First-principles data

compound & symmetry & case & method & remark & principal ⁶⁹Ga hyperfine value (smallest in size) [MHz] & principal ⁶⁹Ga hyperfine value (middle in size) [MHz] & principal ⁶⁹Ga hyperfine value (largest in size) [MHz] \\
\hline
gallium nitride & - & germanium–vacancy complex (Ge$_\text{Ga}$–v$_\text{Ga}$), charge -1, spin 1/2, about Cs symmetry, nucleus: Ga with 4 N at 1.92 to 1.97 Å, 1.92 Å from the atom with the most spin & HSE06 & the isotropic part lacks core polarization & -96.0 & -99.1 & -99.3 \\
IGZO & P2/m, monoclinic & fluorine–fluorine complex (F$_\text{O}$–F$_\text{i}$), Ga and Zn ordered in rows, charge +1, spin 1/2, on the O site with 2 Ga and 2 Zn at a mean 1.99 Å, about C1 symmetry, nucleus: Ga with 5 O at 1.89 to 2.09 Å, 3.5 Å from the atom with the most spin & HSE06 & the isotropic part lacks core polarization & -52.3 & -57.0 & -58.2 \\